First-principles data

HSE06+D3(BJ) gives substitutional W on the Hf site near the interface of amorphous HfO$_2$ on monolayer WS$_2$ (interface 1, depth 2.2 Å into a-HfO$_2$, 7 oxygen neighbors) (remark: one site in one model; a metastable level; the defect moves or rebonds away from this site; this method missed its lab check; includes rebonding) an optical (-1 → 0) transition level above the monolayer WS$_2$ VBM of 0.49 eV, an E$_{rel}$ (q: -1 → 0, after the vertical transition) of 1.47 eV and a mass-weighted structural difference between the equilibrium geometries in charge states 0 and -1 of 8.5 amu^½ Å.